Si–Si bond rupture in aqueous medium with OH⁻ as the etching species (silicon represented by the cluster SiH2(SiH3)–SiH3), no further explicit solvent waters, etchant at 1 M, associative pathway | r2SCAN-D4/SMD//B3LYP-D4 (remark: this method missed its lab check; with so few waters the separated reactants lie too high, so the etchant seems too reactive) | Gibbs energy change ΔG for forming the prereaction complex from the separated reactants at 25 °C: 13.2 kJ/mol | ΔG‡(TS1) vs. separated reactants (Si–O formation, 25 °C): 25.9 kJ/mol | relative Gibbs energy of intermediate 1 (adduct, 25 °C, separated reactants = 0): -24.5 kJ/mol | relative Gibbs energy ΔG of INT2 (bond cleaved, incoming group bound to the central atom, 25 °C, separated reactants as zero): -28.0 kJ/mol | Gibbs free energy of TS3 (H transfer) relative to the separated reactants at 25 °C: -27.9 kJ/mol | free energy of the product complex with respect to the isolated reactants at 25 °C: -90.5 kJ/mol
diamond-cubic Ge (space group Fd-3m), Cd on Ge's site, at the measured lattice, charge 0, spin 1, about C3v symmetry, nucleus: Cd with 4 Ge at 2.51 to 2.57 Å, part of the defect, 2.57 Å from the atom with the most spin | HSE (remark: probably depends on the cell's size; sensitive to the k-mesh) | spin density integrated over the atom's Voronoi cell: 0.165 electrons | PAW-sphere s spin population of the atom: -0.005 electrons | local p-channel spin population (PAW-sphere projection): 0.094 electrons | d-projected spin magnetization within the atom's PAW sphere: 0.019 electrons | f-electron spin density integrated over the atomic PAW sphere: 0.001 electrons